Simulation summary

According to ωB97X-D3(BJ), gaseous Sn(OEt)4⁺ (doublet, rearranged, cation of: tetraethoxotin) has a net Hirshfeld charge on the Sn atom of 0.82 e and a Hirshfeld spin population ρ_spin(Sn) of 0.03.